First-principles data

Compound, Case, Functional, Remark, Polar displacement at the film center normalized to the bulk value (along the bulk polar direction) [%], mid-slab polar offset of cations from anions in the direction of the positive surface [angstrom]
a free-standing (111) film of 3 cation layers cut from polar orthorhombic (Pca21) HfO2, "polar axis c, 1×2 cell, with 1 × (O²⁻ added on the positive face and O²⁻ taken off on the negative face) per 90 Å² cell", r2SCAN+rVV10, not checked against measurements, 92, 0.156